DFT results

| Formula | Space group | Theory | DOS near E_F (about ±0.4 eV) [states/eV per atom] |
|---|---|---|---|
| delta-MoN | P6_3mc, no. 186 | HSE | 0.268 |